Simulation summary

Task: estimate the DFT (r2SCAN) result for kesterite Cu2ZnSnSe4 (I-4) (-1% uniaxial strain along [001]).
Answer: lattice constant a 5.720 Å, lattice constant c 11.27 Å, density 5.647 g/cm³, mean distance to the nearest neighbour 2.438 Å, shortest distance from Se to its first shell of neighbours 2.409 Å and longest distance from Se to its first shell of neighbours 2.583 Å
In experiments on Cu2ZnSnSe4 (tetragonal, I-4), the density is 5.671 g/cm³ (single crystal, grown by Bridgman method, X-ray density). In experiments on unstrained Cu2ZnSnSe4 (tetragonal, I-4), a = 5.693, c = 11.33 Å.

Q: What does DFT (LDA) give for hexagonal VTa2N3 (P-62c, hexagonal)?
A: The energy of formation is -1.48 eV per atom.

Q: What does DFT (r2SCAN) give for monoclinic InGaBAlP4 (Pm, monoclinic) (uniaxially strained by -2.4% along [001])?
A: The energy relative to the unstrained cell is 5.516 meV/atom and the uniaxial stress, positive in tension is -3.765 GPa.

Q: What does MACE-MPA-0 (machine-learned potential) give for tetragonal Zn2Zr7HfMg2 (I4mm, tetragonal) (uniaxially strained by +2% along [001])?
A: The energy relative to the unstrained cell is 0.769 meV/atom and the uniaxial stress, positive in tension is 0.606 GPa.

Q: What does DFT (r2SCAN) give for triclinic ZnMnHg2S2Se2 (P1, triclinic) (ε_biax = +3% in the (001) plane)?
A: The volume is 25.6 Å³ per atom.

Q: What does DFT (LDA) give for tetragonal CuPt2Nb (P4/mmm, tetragonal)?
A: The density of states within about 0.2 eV of the Fermi level is 1.250 states/eV per atom and the mean Fermi velocity is 2.733 10⁵ m/s.

Task: estimate the DFT (r2SCAN) result for monoclinic Ca3AlGa2Si2NbO14 (C2, monoclinic) (+1% strain along [100], no Poisson relaxation).
Answer: mean distance to the nearest neighbour 1.809 Å, shortest distance from Ga to its first shell of neighbours 1.832 Å and longest distance from Ga to its first shell of neighbours 1.862 Å

Task: estimate the DFT-PBEsol result for trigonal TiTaN (P-3m1, trigonal).
Answer: resistivity times mean free path, ρλ (in the basal plane) 21.20 10⁻¹⁶ Ω m², resistivity times mean free path, ρλ (along c) 18.63 10⁻¹⁶ Ω m², Poisson's ratio (Hill average) 0.265, longitudinal speed of sound in a polycrystal 6.297 km/s, transverse speed of sound in a polycrystal 3.560 km/s and elastic Debye temperature 506.1 K

Q: What does SevenNet-0 (machine-learned potential) give for monoclinic Al5Sb3As2 (Cm, monoclinic) (ε_biax = +0.75% in the (001) plane) (remark: without LO-TO splitting)?
A: The top optical phonon is 308 cm⁻¹.

Q: What does optB88-vdW give for orthorhombic distrontium cuprate (Sr2CuO3) (Immm, orthorhombic) (remark: without LO-TO splitting)?
A: The top optical phonon is 517 cm⁻¹.

Task: estimate the HISS result for orthorhombic MoTiNb2 (Cmm2, orthorhombic).
Answer: calculated band gap 0.00 eV

Task: estimate the DFT (r2SCAN) result for tetragonal SnMgZr4 (I422, tetragonal).
Answer: resistivity at 300 K 84.9 μΩ cm